DFT-LDA gives PtPd3Te2Se6 [P1] (remark: doubtful: it includes the strain energy of another functional's geometry) a formation energy referenced to the C2/m phases of PtPd3Te8 and PtPd3Se8 of 2.533 meV per atom.
r²SCAN+SOC gives tetragonal Ga3PtSr [I4mm, #107] a mean density of states in a window of roughly ±0.2 eV centred on E_F of 0.400 states/eV per atom.
DFT (PBEsol) predicts that the (100) surface of Ta3Ge2 [P4/mbm] (13.6 Å film) has a surface energy per unit area of 2.3 J m-2.
r²SCAN50 predicts that the neutral Te vacancy in monoclinic SnHgAg2S3Te [Cm, #8] (32-atom supercell) has a computed width of the largest electronic gap close to E_F of 3.274 eV and a computed E_gap (HOMO-LUMO) of 3.274 eV.
PET-OMat-S (machine-learned potential) predicts that neutral antisite La on the Al sublattice in rhombohedral Al2ZnPd4La [R-3m, #166] (32 atoms per supercell, pure elements as reference) has a defect formation enthalpy ΔH_f of 1.1 eV.
r2SCAN meta-GGA predicts that trigonal Al3AgNi2 [P3m1, #156] has a unit-cell parameter a of 2.777 Å, a c lattice constant of 12.39 Å, a density ρ of 6.145 g/cm3, a mean nearest-neighbour distance of 2.486 Å and a closest atom–atom distance of 2.405 Å.
HISS gives a (11-20)-oriented surface of hexagonal Sn3Ag2Au3 [P6_3/mcm, #193] (8.2 Å slab) (remark: doubtful: the cells may differ in a second way, such as a distortion that only some of them made, so their differences needn't come from the stated change) a mean density of states in a window of roughly ±0.2 eV centred on E_F of 0.265 states/eV per atom.
HSE06 hybrid DFT gives the (110) surface of RuIr3 [P4/mmm] (9.5 Å film) an electron work function of 5.5 eV.
DFT (PBEsol) gives a (100)-oriented surface of tetragonal CdK2GeSe4 [I-42m, #121] (7.9 Å slab) a surface energy per unit area of 0.2 J m-2.
DFT (PBEsol) gives Ti substituting for Sc (site 1 of 3) in Sc3MnS6 [R3] (1 in 9) an energy of substitution of 1.0 eV.
HSE06 hybrid DFT gives a (110)-oriented surface of tetragonal NbY4N5 [I4, #79] (5.3 Å slab) an electron work function of 2.4 eV.
MACE-MPA-0 (machine-learned potential) gives orthorhombic RhLaLiSi2 [F222, #22] a volume of 18 Å³/atom.